compound & space group & functional & remark & formation energy from the elements [eV per atom] & lab value \\
\hline
cubic CsPbBr$_3$ & - & AM05 & doubtful: it includes the strain energy of another functional's geometry & -1.33 & - \\
In2GeHfO7 & Cm & DFT-PBEsol & - & -2.15 & - \\
ordered Mg$_{0.25}$Zn$_{0.75}$Te & #8 & DFT-PBE & - & -0.55 & - \\
GeTe & #216 & PET-OMat-S (machine-learned potential) & doubtful: it includes the strain energy of another functional's geometry & 0.16 & GeTe (R3m): formation enthalpy -7.8 kcal/mol (298 K) \\
beryllium cadmium oxide (BeCd$_3$O$_4$) & #121 & AM05 & doubtful: it includes the strain energy of another functional's geometry & -1.31 & - \\
SbGa$_3$P$_4$ & #160 & PBE+D3(BJ) & - & -0.15 & - \\
LuSnPBr & R3m & rVV10 & - & -0.93 & - \\
Bi$_6$TeSe$_5$ & #156 & DFT (LDA) & doubtful: it includes the strain energy of another functional's geometry & -0.31 & - \\